- Y3NiSn5 (P-62m), (10-10) surface, 13.3 Å film: LDA electronic DOS in a window of about ±0.2 eV centered on the Fermi energy 0.538 states/eV per atom
- WMo$_2$O$_8$ (P-3m1), nanosheet, 1 layer: MS1 electronic DOS in a window of about ±0.2 eV centered on the Fermi energy 0.247 states/eV per atom
- Hf$_4$MoPd(101) slab (P4/mmm), 9.4 Å film: rMS-RPBEl electronic DOS in a window of about ±0.2 eV centered on the Fermi energy 1.250 states/eV per atom
- ordered LaCuGe$_{0.5}$Sn$_{0.5}$ (P-6m2): GGA-PBEsol (remark: doubtful) electronic DOS in a window of about ±0.2 eV centered on the Fermi energy 0.405 states/eV per atom
- Mo2SiGe3 (Cm), (010) surface, 8.2 Å film: GGA-PBEsol electronic DOS in a window of about ±0.2 eV centered on the Fermi energy 0.679 states/eV per atom
- Nb2Ru6B (Fm-3m), (111) surface, 18.2 Å film: BEEF-vdW electronic DOS in a window of about ±0.2 eV centered on the Fermi energy 0.920 states/eV per atom
- Sc$_2$Zn$_2$Sn, (100) slab, about 10 Å thick (on the ordered crystal's own axes), with Hf for the outermost Sc: GGA-PBEsol electronic DOS in a window of about ±0.2 eV centered on the Fermi energy 0.787 states/eV per atom
- CaCo$_4$Sn$_6$(001) slab (I-42m), 9.3 Å film: r²SCAN electronic DOS in a window of about ±0.2 eV centered on the Fermi energy 0.414 states/eV per atom
- Pd5Te (C2/m), (110) surface, 9.2 Å film: MS-B86bl electronic DOS in a window of about ±0.2 eV centered on the Fermi energy 0.674 states/eV per atom
- Au$_2$AgAl(110) slab (P4/mmm), 6.6 Å film: HISS (remark: doubtful) electronic DOS in a window of about ±0.2 eV centered on the Fermi energy 0.229 states/eV per atom
- Hf$_2$TiSe$_2$Te$_4$ (C2/m): r2SCAN+D3(BJ) electronic DOS in a window of about ±0.2 eV centered on the Fermi energy 0.217 states/eV per atom
- CaMg$_5$Ga$_2$(100) slab (Immm), 10.1 Å film: GGA-PBEsol (remark: doubtful) electronic DOS in a window of about ±0.2 eV centered on the Fermi energy 0.429 states/eV per atom